DFT results

formula  symmetry  system  theory  remark  spin population summed over all Si atoms [electrons]  spin population summed over all Te atoms [electrons]
diamond cubic Si  Fd-3m  Te on Si's site, charge +1, spin 1/2, about Td symmetry  hybrid DFT (HSE06)  probably depends on the cell's size; sensitive to the k-mesh  0.98  0.01